First-principles data

PBEsol+DMFT predicts that Co₂FeHf₃ in P3̄m1, no. 164 has a highest long-lived on-site d-electron moment in the paramagnetic (PM) phase of 0.513 Bohr magnetons, a largest instantaneous d-shell magnetic moment of 1.684 Bohr magnetons and a m*/m_band of 1.696.

HSE06 predicts that Fe₁₃Ge₃ in Pm3̄m, no. 221 (-3% uniaxial strain along [111]) (remark: doubtful) has a volume of 12.5 Å3/atom.